aminated monoclinic HfO2(001), with 3.8 bridging NH2 and 3.8 bridging OH per nm², reaction N-H* + AlMe3 → N-AlMe2* + CH4 (first ligand exchange), 1.06 nm² cell by r2SCAN+rVV10 (remark: charges from the smooth valence density) -> Bader partial charge q of the N reaction center in the transition state -1.50 e, Bader partial charge q of the H reaction center in the transition state 0.28 e, Bader partial charge q of the Al reaction center in the transition state 2.35 e, Bader partial charge q of the C reaction center in the transition state -0.50 e